Computed values

| Compound | Symmetry | Case | Method | Calculated smallest direct gap [eV] |
|---|---|---|---|---|
| monoclinic CsHS | P21/m | in the CsHSe lattice | PBEsol | 2.942 |